DFT results

Task: estimate the r2SCAN+SOC result for the (001) surface of CoWP (Pnma, No. 62) (13.5 Å film).
Answer: work function 4.4 eV

Q: What does PET-OMat-S (machine-learned potential) give for Cs2InBiBr5Cl (I4mm)?
A: The highest zone-centre vibration of the computed cell is 185.7 cm⁻¹.